{"formula": "IrO3", "sg": "R-3c", "case": "(10-11) surface, ending in half a plane of O over O and Ir", "xc": "r²SCAN", "E_surf [J/m2]": 1.19}
{"formula": "Ba15SrCa4", "sg": "P4/mmm", "case": "(001) surface, terminated by BaCa over 2 Ba", "xc": "r²SCAN", "E_vac − E_F [eV]": 2.45}
{"formula": "BAs", "sg": "F-43m", "case": "Br migration by the interstitial mechanism, zinc-blende, charge -1", "xc": "r²SCAN", "migration barrier in all three dimensions [eV]": 1.01}
{"formula": "Sn(SCN)F", "sg": "Pnma", "case": "(011) surface, terminated by Sn over NF, from the bulk band edges", "xc": "HSE06", "VBM depth below vacuum [eV]": 5.79}
{"formula": "Ti8PdZn3", "sg": "P4/mmm", "case": "(100) surface, terminated by half a layer of Ti4Zn2 over Ti4PdZn", "xc": "r²SCAN", "E_vac − E_F [eV]": 3.32}
{"formula": "ZnO", "sg": "P63mc", "case": "(21-30) surface, terminated by ZnO (out of Zn3O3) over Zn2O2 (out of Zn3O3) and Zn2O2, from the bulk band edges", "xc": "r²SCAN", "electron affinity [eV]": 4.94, "experiment": "ZnO (wurtzite, P63mc): electron affinity 4.35 eV"}
{"formula": "Ba2Ag2CoO2Se2", "sg": "I4/mmm", "case": "(001) surface, terminated by half a layer of Ag over Se", "xc": "r²SCAN", "atom-projected moment m of the Co atoms closest to the surface [μ_B]": 2.44}
{"formula": "AgZnCr4Se8", "sg": "F-43m", "case": "neutral Ag vacancy defect (v_Ag), μ_Ag at the Ag-rich limit", "xc": "r²SCAN", "ΔE_f without atomic relaxation [eV]": 1.05, "net magnetic moment change Δμ [μ_B]": -1}
{"formula": "Y8CuAl3", "sg": "P63mc", "case": "(0001) surface, ending in Y over 3 Y and, on the other side, ending in Y over Cu", "xc": "r²SCAN", "mean surface excess energy per unit area [J/m2]": 1.20, "directionally averaged mean tensile surface stress f [N/m]": 1.0}
{"formula": "Mg6Se5S", "sg": "C2/m", "case": "F-on-S substitution (F_S), at the allowed chemical potentials that minimize its formation energy", "xc": "r2SCAN with HSE06 band edges", "formation energy for E_F in the middle of the band gap [eV]": 0.35}
{"formula": "alpha-quartz SiO2", "case": "C-on-O substitution paired with a C-on-O substitution (C_O–C_O)", "xc": "PBE0", "binding energy for C_O[0] + C_O[0] → (C_O-C_O)[0] (energy released on pairing) [eV]": 4.70, "binding energy for C_O[1-] + C_O[0] → (C_O-C_O)[1-] (energy released on pairing) [eV]": 3.89}
{"formula": "Sr2InTaO6", "sg": "P21/c", "case": "indium–tantalum anti-site defect pair, charge: 0", "xc": "r²SCAN", "total energy change on exchanging the positions of two nearby atoms [eV]": 1.16}
{"formula": "bixbyite Y2O3", "case": "Ca-on-Y substitution paired with a Si-on-Y substitution (Ca_Y–Si_Y)", "xc": "r²SCAN", "remark": "the host may rearrange around Ca_Y–Si_Y(+2)", "E(2+/1+) - E_VBM [eV]": 0.01}
{"formula": "BiMnVO5", "sg": "P-1", "case": "(100) surface, ending in BiO over O, from the bulk band edges", "xc": "r2SCAN+U", "electron affinity [eV]": 2.90}
{"formula": "SiSSe", "sg": "Ibam", "case": "statistically disordered mixed crystal", "xc": "r2SCAN+rVV10", "ΔE_mix [meV/atom]": 4.4, "symmetric Margules parameter W [eV per shared site]": 0.026, "mass per unit volume [g/cm^3]": 2.92, "(V − V_Vegard)/V_Vegard [%]": 0.8}
{"formula": "BaBiSbO6", "sg": "P-31c", "case": "N-on-O substitution (N_O)", "xc": "r2SCAN with HSE06 band edges", "no-phonon line energy for hole trapping by the defect in charge state -1 [eV]": 2.41, "Franck-Condon shift d_FC for capture of a hole by a center of charge -1 [eV]": 0.70, "average phonon energy for hole capture in charge state -1 [meV]": 40, "lower bound on the electron–phonon coupling strength (Huang–Rhys S) for hole capture at defect charge -1": 17.3, "classical barrier for nonradiative hole capture in charge state -1 [eV]": 1.04, "E_em (radiative h⁺ capture, initial charge -1) [eV]": 1.71}